Calculated properties

When a Zn atom (neighbours O at 1.98, 2.07, 2.12 and 2.17 Å; H at 1.73 Å; nearest metal Zn at 2.78 Å; 1.73 Å from the defect) at interstitial H (charge -1; as H on metal; nearest metals Zn at 1.7 Å, In at 1.9 Å, Zn at 2.6 Å, Ga at 2.8 Å and Ga at 3.0 Å) in melt-quenched amorphous InGaZnO$_4$ (quench rate 270 K/ps) is calculated with r²SCAN (remark: such values missed their lab check; a learned potential made the glass; usually not the lowest form at this charge; the sign means little, as η is near 1), the ⁶⁷Zn NQCC (C_Q) is -10.6 MHz and the asymmetry η$_Q$ of the quadrupole coupling tensor is 0.95.